First-principles data

Within r2SCAN meta-GGA, a neutral titanium monovacancy in TiTa₃ in P4/mmm, No. 123 (supercell size: 32 atoms, chemical potential limit: Ti-rich) is found to have a defect formation enthalpy ΔHf of 2.2 eV.
A neutral indium monovacancy in TiVInC in P6₃mc, No. 186 (32-atom supercell) was studied in r²SCAN+D3(BJ)-ATM, where its spin polarisation of the electronic states near the Fermi level equals 10.78 % and its largest single-site spin moment (m_max) equals 0.848 μB.
Within HSE06 hybrid DFT, ordered MgSn₀.₅Si₀.₅As₂ in I-4, No. 82 is found to have an isotropic shear modulus μ (Hill approximation) of 28.90 GPa, an E_VRH of 74.69 GPa, a formation energy referenced to the I-42d phases of MgSiAs₂ and MgSnAs₂ of 3.625 meV/atom, a Poisson's ratio (Voigt–Reuss–Hill average) of 0.292, an isotropic aggregate VP of 4.933 km s⁻¹ and a transverse elastic wave velocity in the polycrystal of 2.672 km s⁻¹.
Within SevenNet-0 (machine-learned potential), the (001) RuNiGeSi surface in P2₁, No. 4 (t_film = 9.3 Å) is found to have an E_surf of 1.1 J/m^2.
Within PET-OMat-S (machine-learned potential), a copper substitutional on tantalum (site 2 of 2) in 4H(b)-TaSe₂ (1/12 substitution) (remark: doubtful: it includes the strain energy of another functional's geometry) is found to have a substitution energy E_sub of 3.0 eV.
Within SevenNet-0 (machine-learned potential), a neutral carbon monovacancy (next to 4 Nb and 2 Ta) in ordered Ta₀.₂₅Nb₀.₇₅C in Pm-3m, No. 221 (32-atom host supercell, chemical potentials taken from the elemental phases) is found to have a defect formation enthalpy ΔHf of 0.3 eV.
A sheet of InSiTe3 in P-31m (2 layers) was studied in r²SCAN+D3(BJ), where its ionization potential (IP) equals 5.4 eV.
MnPt3Sb8 in R-3 was studied in MACE-MPA-0 (machine-learned potential) (remark: not the ground state), where its E_f equals -0.4 eV atom⁻¹.